| Formula | System | Theory | Remark | out-of-plane electric field Ez inside the film (negative if antiparallel to P) [MV/cm] |
|---|---|---|---|---|
| shorted metal-ferroelectric-metal structure of Pca2_1 HfO₂(111) with Ru(0001) as top and bottom electrodes | 6 cation planes thick, hcp Ru strained to fit the film, abrupt single-domain model, polarization counted from cubic fluorite, with 1 O removed for each outermost cation at its top interface, polarized away from the top interface | RPBE on r2SCAN+rVV10 geometries | not checked against measurements | 2.7 |
| short-circuited TiN(111)/Al₀.₆₇Sc₀.₃₃N(0001)/TiN(111) capacitor with a wurtzite film and Ti-terminated electrodes | 8 cation planes thick, ordered alloy with zigzag chains of the rarer cation, rock-salt TiN strained to fit the film, abrupt single-domain model, with Nb in place of the metal of the electrode's first plane at its top interface, polarized away from the top interface | LDA on r2SCAN+rVV10 geometries | not checked against measurements; the electrode is strained by up to 5.6% | 5.3 |